{"formula": "rhombohedral Mn₃C₂(0001) surface", "sg": "R3̄c", "case": "film 8.8 angstroms in thickness", "xc": "PBEsol+DMFT", "maximum long-time d-shell magnetic moment in the paramagnetic phase [μ_B]": 2.101, "maximum short-time (τ = 0) d-shell moment [μ_B]": 2.709}
{"formula": "TiNb2Ru3", "sg": "P-3m1", "case": "(10-10) surface, 15.2 Å film", "xc": "vdW-DF3-opt2", "remark": "doubtful: it includes the strain energy of another functional's geometry", "γ_surf [J/m²]": 2.51}